Calculated properties

Compound  Space group  Case  Method  Remark  Result
Ba3Au2Zn2As4  P-3m1, No. 164  V_As^× (3-fold site), 33-atom cell, from the pure elements  AM05  doubtful: it includes the strain energy of another functional's geometry  formation enthalpy 2.94 eV
B4 zinc oxide  -  Pd_Zn, 1 in 18  N12  -  total magnetization of the cell 2 μ_B; maximum site-projected spin moment 1.123 μ_B
Bi6Te7S  Cm, No. 8  -  r2SCAN+D3(BJ)  -  average distance from Te to its 3 nearest neighbors 3.117 Å; average distance from S to its 3 nearest neighbors 2.755 Å
Hf3Zr3C2N4  P3m1, No. 156  V_C^× (next to 6 Zr), 36-atom cell  DFT-r2SCAN  -  average outward displacement of the defect's nearest neighbors 0.099 Å; largest atomic shift in the host crystal 0.101 Å
Mg3La4Ge  P4/mmm, No. 123  (110) slab, 5.6 Å film  DFT-r2SCAN  -  density of states N(E) averaged over approximately EF ± 0.2 eV 1.084 states/eV per atom
majindeite (Mg2Mo3O8)  -  W_Mo, 1 in 6  DFT-r2SCAN  doubtful: it includes the strain energy of another functional's geometry  substitutional energy 0.00 eV
Y5Te  P4/mmm, No. 123  (110) slab, 13.4 Å film  HISS  -  density of states N(E) averaged over approximately EF ± 0.2 eV 1.093 states/eV per atom
MgCu2P2O8  P1, No. 1  Sb_P (site 2 of 2), 1 in 8  DFT (LDA)  doubtful: the run may have ended in a false, metastable or unconverged electronic or spin state  total magnetization of the cell 0.000 μ_B; maximum site-projected spin moment 0.000 μ_B